Au2ZnGeS4 [#121] | HSE06 hybrid DFT | volume: 21.4 Å³/atom
In2Ga2BSb5 [#119] | WC | volume: 29.0 Å³/atom
CsNaHgTe2 [#119] | HSE06 hybrid DFT | volume: 36.9 Å³/atom
Ca4Ni [#221] | DFT-LDA | volume: 31.2 Å³/atom
CsKIn2Pb2 [#99] | DFT-LDA | volume: 34.9 Å³/atom
MgAs2O6 [#162], -0.8% uniaxial strain along [11-20] | r2SCAN meta-GGA | volume: 9.9 Å³/atom
Te4Bi3AsSe2 [#8] | r²SCAN+D4+SOC | volume: 31.7 Å³/atom
In2SbBi [#122] | r²SCAN+SOC | volume: 37.0 Å³/atom